| Crystal | System | Functional | Reaction entropy at 298 K and 1 bar [J/(mol K)] | Zero-point contribution to the reaction enthalpy [kJ/mol] |
|---|---|---|---|---|
| gas-phase reaction Si(CH3)2(N(CH3)2)2 + Si(OH)(NH2)3 → Si(CH3)2(N(CH3)2)(OSi(NH2)3) + HN(CH3)2 | second reactant: a molecular model of a silanol on nitride; surface modeled: silicon nitride | ωB97X-D3(BJ) | -12.3 | 3.8 |
| bimolecular gas-phase exchange BBr3 + SiH3N(CH3)2 → BBr2N(CH3)2 + SiH3Br | - | ωB97X-D3(BJ) | -11.9 | 4.7 |